r2SCAN+SOC run on cubic La6Al2O (lanthanum aluminum oxide) (Fm-3m), La_Al (q = 0) center, 36-atom cell finished: DOS within ~0.4 eV of EF = 1.090 states/eV per atom